Within DFT-r2SCAN, Au2Zn8Ga (C2/m, #12) is found to have a states at the Fermi level of 0.27 per eV per atom.
Within DFT-r2SCAN, BaCaAu2Ge2 (P-3m1, #164) is found to have a states at the Fermi level of 0.42 per eV per atom.
Within DFT-r2SCAN, Pt2AuIn2 (P4/mbm, #127) is found to have a states at the Fermi level of 0.33 per eV per atom.
Y5MgGa4 (P4/mmm, #123) was studied in DFT-r2SCAN, where its states at the Fermi level equals 0.47 per eV per atom.
ZrB12 (Fm-3m) was studied in DFT-r2SCAN, where its states at the Fermi level equals 0.095 per eV per atom.
YRhPdGe2 (P4/nmm, #129) was studied in DFT-r2SCAN, where its states at the Fermi level equals 0.36 per eV per atom.
Within DFT-r2SCAN, Sr2TiPt4Sn3 (P-4m2, #115) is found to have a states at the Fermi level of 0.46 per eV per atom.
Within DFT-r2SCAN, SrPdIn6 (P4/mmm, #123) is found to have a states at the Fermi level of 0.31 per eV per atom.
Ba2CuZnSn2 (P-6m2, #187) was studied in DFT-r2SCAN, where its states at the Fermi level equals 0.37 per eV per atom.
La4Ir3Ga16 (P4/mmm) was studied in DFT-r2SCAN, where its states at the Fermi level equals 0.16 per eV per atom.
CaPd2P2 (P4/nmm, #129) was studied in DFT-r2SCAN, where its states at the Fermi level equals 0.40 per eV per atom.
Within DFT-r2SCAN, IrPtSi4 (I41/amd) is found to have a states at the Fermi level of 0.20 per eV per atom.
CaIrP (Pmc21, #26) was studied in DFT-r2SCAN, where its states at the Fermi level equals 0.51 per eV per atom.
Hf2RhPt (Pmc21, #26) was studied in DFT-r2SCAN, where its states at the Fermi level equals 0.75 per eV per atom.
La2Au2Sn (Immm, #71) was studied in DFT-r2SCAN, where its states at the Fermi level equals 0.78 per eV per atom.
Within DFT-r2SCAN, Pd5Al (P-62m, #189) is found to have a states at the Fermi level of 0.68 per eV per atom.